First-principles data

Q: What does DFT (r2SCAN) give for a complex of an O-site vacancy and H in an interstitial position (V_O–H_i) in monoclinic hafnia in P21/c, no. 14 (3-fold Hf-coordinated O site, mean distance 2.08 Å, total magnetic moment 0 μB for q = +1 and 1 μB for q = 0) (remark: one charge is never the lowest (negative U); from an extrapolated curve; such barriers missed their lab check, and real ones can be far lower)?
A: The classical electron-capture energy barrier from the crossing of the configuration-coordinate curves, initial charge +1 is 0.11 eV and the electron capture barrier from Marcus theory (initial charge state +1) is 0.13 eV.

Task: estimate the DFT (r2SCAN) result for a complex of substitutional As and substitutional P (As_Ge–P_Ge) in germanium (μ_tot(q = +2) = 0 μB, μ_tot(q = +1) = 1 μB) (remark: the pair isn't bound at some charges; from an extrapolated curve; such barriers missed their lab check, and real ones can be far lower).
Answer: classical electron-capture energy barrier from the crossing of the configuration-coordinate curves, initial charge +2 0.14 eV, electron capture barrier from Marcus theory (initial charge state +2) 0.05 eV, E_b,p (classical, CC diagram, q = +1 before capture) 0.05 eV and nonradiative hole capture barrier in the Marcus approximation, charge state +1 before capture 0.05 eV